First-principles data

2H-phase MoS2 (P63/mmc) with 2.08% P-for-S substitution (dopant concentration 7.7×10²⁰ cm⁻³), bulk layered crystal, periodic array of neutral dopants, at the undoped r2SCAN+rVV10 lattice, no spin-orbit coupling
functional: TASK on r²SCAN+rVV10 geometries
remark: the same calculation in HSE06 missed its lab check
conductivity effective mass of the undoped host with an equal hole concentration in jellium: 0.824 m_e
unscreened plasma energy Ep of the host crystal with the same hole density compensated by jellium instead of dopant ions: 1.13 eV

4H-SiC (P63mc) doped with arsenic to 1.0×10²¹ cm⁻³ (2.08% of the silicon sites), periodic array of neutral dopants, site beside 4 C (quasi-cubic), at the undoped r2SCAN lattice, site symmetry 3m, no spin-orbit coupling
functional: HSE06 on r²SCAN geometries
remark: this method missed its lab check; another form is close in energy, and other methods may prefer it
optical effective mass of the undoped host in the rigid-band approximation at the same electron concentration: 0.421 m_e
unscreened plasma energy Ep for an equal density of conduction electrons in the frozen band structure of the undoped crystal: 1.82 eV

Si3Ge (P-4m2) with a substitutional As concentration of 3.8×10²⁰/cm³ (3.12% of Ge lattice sites), ordered alloy, periodic array of neutral dopants, at the undoped r2SCAN lattice, no spin-orbit coupling
functional: r²SCAN
remark: the same calculation in HSE06 missed its lab check
optical effective mass of the undoped host in the rigid-band approximation at the same electron concentration: 0.432 m_e
unscreened plasma energy Ep for an equal density of conduction electrons in the frozen band structure of the undoped crystal: 1.10 eV

2H-phase MoS2 (P63/mmc) with 4.17% Nb-for-Mo substitution (dopant concentration 7.7×10²⁰ cm⁻³), bulk layered crystal, periodic array of neutral dopants, at the undoped r2SCAN+rVV10 lattice, no spin-orbit coupling
functional: LAK on r²SCAN+rVV10 geometries
remark: the same calculation in HSE06 missed its lab check
optical m* (undoped host, RBA, same hole density p): 0.853 m_e
unscreened free-carrier plasma energy from rigid emptying of the undoped host's valence bands to the same hole concentration: 1.11 eV